## SrCu2GeSe4 (space group Ama2, no. 40)
r2SCAN+rVV10 results
formation energy per atom: -0.75 eV/atom

## zirconium diselenide (space group P-3m1, no. 164), spin polarization neglected
DFT-r2SCAN results
formation energy per atom: -1.47 eV/atom

## platinum diselenide (space group P6_3mc, no. 186)
r2SCAN+rVV10 results
formation energy per atom: -0.44 eV/atom

## PaCoGa2 (space group Cmcm)
DFT-r2SCAN results
formation energy per atom: -0.39 eV/atom

## LuBO3 (space group Cmcm)
DFT-r2SCAN results
formation energy per atom: -3.28 eV/atom

## AgAuBr2 (space group C2/m)
vdW-DF-cx results
formation energy per atom: -0.13 eV/atom

## Pb3TeSe2 (space group P-3m1, no. 164)
r2SCAN+rVV10 results
formation energy per atom: -0.60 eV/atom

## SrInGaTe4 (space group I-4)
DFT-HSE06 results
formation energy per atom: -0.84 eV/atom

## Ag5AsS4Cl2 (space group Amm2, no. 38)
r2SCAN+rVV10 results
formation energy per atom: -0.33 eV/atom

## Sr3Pb4Te7 (space group R3)
r2SCAN+rVV10 results
formation energy per atom: -1.14 eV/atom

## Ba6InN2 (space group P-6m2, no. 187)
DFT-r2SCAN results
formation energy per atom: -0.53 eV/atom

## RbAuO (space group I4/mmm, no. 139)
DFT-HSE06 results
formation energy per atom: -0.80 eV/atom

## LuCuHgSe3 (space group R3m, no. 160)
DFT-PBE results
formation energy per atom: -0.81 eV/atom

## Sb2O3 (space group Ama2)
DFT-r2SCAN results
formation energy per atom: -1.39 eV/atom
expt.: Sb2O3 (phase not stated): formation enthalpy = -164.9 kcal/mol (298 K)

## KSbCl4 (space group P2/c)
r2SCAN+rVV10 results
formation energy per atom: -1.50 eV/atom

## SrHf(PO4)2 (space group C2/m, no. 12)
DFT-r2SCAN results
formation energy per atom: -3.08 eV/atom

## CsCuBr2 (space group P4/nmm, no. 129)
r2SCAN+rVV10 results
formation energy per atom: -1.17 eV/atom

## Rb2CaSn3O8 (space group R-3m)
DFT-r2SCAN results
formation energy per atom: -2.02 eV/atom

## Cu3NiS8 (space group R-3)
DFT-r2SCAN results
formation energy per atom: -0.24 eV/atom

## scandium oxysulfide (space group P6_3/mmc, no. 194)
r2SCAN+rVV10 results
formation energy per atom: -3.39 eV/atom
expt.: formation enthalpy = -1828 kJ/mol (hexagonal, 298 K)

## PdHgCd2 (space group I4/mmm, no. 139)
DFT-PBE results
formation energy per atom: -0.16 eV/atom

## lanthanum oxysulfate (space group C2/c, no. 15)
r2SCAN+rVV10 results
formation energy per atom: -3.02 eV/atom

## ZrTiB2C (space group R3m)
DFT-r2SCAN results
formation energy per atom: -1.00 eV/atom

## ScNi (space group Cmcm, no. 63)
DFT-r2SCAN results
formation energy per atom: -0.44 eV/atom
expt.: ScNi (phase not stated): formation enthalpy = -89.3 kJ/mol (298 K, high temperature calorimetry)